Computed values

- interstitial boron at the metastable variant of the coincidence interface of θ-phase CuAl2(001) with Al termination and TaN(0001) with the WC structure and N termination, 1 solute per 1.08 nm², 3:15 surface unit cell match, twist angle 15°, TaN strain 0.1% and -3.7%: DFT (PBEsol) (remark: not checked against measurements; an idealized interface, with no sites tried inside the TaN; the clean interface may be only metastable; a lower structure may exist) ground-state-site segregation energy from an interstitial site in bulk CuAl2 (negative if energetically favourable) -0.63 eV